formula & symmetry & system & functional & remark & result \\
\hline
beta-tellurium dioxide & Pbca & (100) slab, outermost layer a half-occupied layer of Te, subsurface a half-occupied layer of O, a half-occupied layer of O, a half-occupied layer of O, a half-occupied layer of O, a half-occupied layer of Te and Te, from the bulk band edges & HSE & - & electron affinity 2.59 eV \\
monoclinic HfO2 & P21/c & S on O's site next to S on O's site & HSE & a level of S_O–S_O may be missing & binding energy (positive if they attract) (S_O(+2) + S_O(+2) → S_O–S_O(+4)) 0.36 eV; binding energy (positive if they attract) (S_O(0) + S_O(+2) → S_O–S_O(+2)) 1.37 eV; binding energy (positive if they attract) (S_O(0) + S_O(0) → S_O–S_O(0)) 0.50 eV; binding energy (positive if they attract) (S_O(-1) + S_O(0) → S_O–S_O(-1)) 0.58 eV \\
La6CN2 & C2/m & - & r2SCAN+rVV10 & - & layer thickness between outermost nuclei 2.89 Å; layer spacing in the crystal 6.67 Å; shortest contact between layers 4.08 Å \\
CuSr2O2Br & R-3m & O-on-Br antisite (OBr) & r2SCAN with HSE06 band edges & further charges may be stable & transition level above valence band (0/-1) 1.18 eV; transition level below conduction band (0/-1) 3.00 eV \\